With GW (G0W0@r2SCAN), we obtain for Mg2ZnO3 (P-6m2) a calculated VBM–CBM gap of 4.1 eV.
Calculations on V4ZnAlC2 (P-6m2) with HISS yield a calculated VBM–CBM gap of 0.0 eV.
Calculations on magnesium sulfide (P42/mnm) ((110) plane strained biaxially by +2%) with DSH yield a calculated VBM–CBM gap of 5.3 eV.
With PBEsol, we obtain for LaNiCu2 (R3m) a calculated VBM–CBM gap of 0.0 eV.
Calculations on NbTi2Mo5 (I4/mmm) (with the lattice vectors of NbW2Mo5) with MS-PBEl yield a calculated VBM–CBM gap of 0.0 eV.
Calculations on Zn3TeS2 (I212121) (+3% biaxial strain in the (001) plane) with HSE06 yield a calculated VBM–CBM gap of 1.7 eV.
Calculations on Ni3Al2Si (P4/mmm) with PBEsol+DMFT yield a calculated VBM–CBM gap of 0.0 eV.
With HSE06, we obtain for MgZnS2 (P-4m2) (-1% biaxial strain in the (001) plane) a calculated VBM–CBM gap of 3.7 eV.